Computed values

crystal  symmetry  system  functional  remark  result
β-Ga2O3  C2/m, #12  interstitial H paired with a substitutional Fe impurity at the Ga site, charge 0, spin 2, on the Ga site with 6 O at a mean 2.00 Å, about C1 symmetry, nucleus: O with 1 H at 0.99 Å, 2 Ga at 1.90 to 2.07 Å and 1 Fe at 2.30 Å, 2.3 Å from the atom with the most spin  hybrid DFT (HSE06)  -  a_iso(¹⁷O) -10.3 MHz; ¹⁷O dipolar hyperfine coupling T (A∥ = a_iso + 2T) -1.44 MHz; ¹⁷O C_Q 5.49 MHz; asymmetry parameter η 0.80; integrated spin magnetization in the atom's Voronoi volume 0.025 electrons; net s-electron spin within the atom's projector augmented-wave sphere 0.004 electrons
amorphous oxide with a metal composition of In:Ga:Zn = 3:2:1  -  O atom (bonded to 3 In and 1 Ga at 1.87 to 2.31 Å), sample 5, generated by quenching, no defect introduced  HSE06 on r²SCAN geometries  such values missed their lab check; a learned potential made the glass; the sign means little, as η is near 1  nuclear quadrupole coupling constant C_Q of ¹⁷O -1.94 MHz
F⁻-induced Si–Si bond scission in the silicon model cluster Si(SiH3)(OH)2–SiH3 in water  -  1 further explicit water, etchant at 1 mol/L, associative path  r²SCAN-D4/SMD//B3LYP-D4  this method missed its lab check; with so few waters the barrier may be far off  ΔG‡ at 25 °C (maximum rise in G from the reactants or any prior minimum) 24.3 kJ/mol; log10 of the reaction rate per bond in 1/s from the Eyring equation at 25 °C with 1 M etchant 8.5
NH2/H-terminated AlN(10-10) (one NH2 per surface Al, one H per surface N)  -  reaction N-H* + Ti(NMe2)4 → N-Ti(NMe2)3* + HNMe2 (first ligand exchange), in-plane supercell area of 0.93 nm²  transition-state theory on r²SCAN+rVV10  this method missed its lab check on barriers; other bonds change too; the products lie above the transition state  log10 k for the surface reaction of the adsorbed reactant (k in s⁻¹, 100 °C) 4.6; log10 k for the surface reaction of the adsorbed reactant (k in s⁻¹, 200 °C) 6.1; log10 k for the surface reaction of the adsorbed reactant (k in s⁻¹, 300 °C) 7.0; log10 k for the surface reaction of the adsorbed reactant (k in s⁻¹, 400 °C) 7.6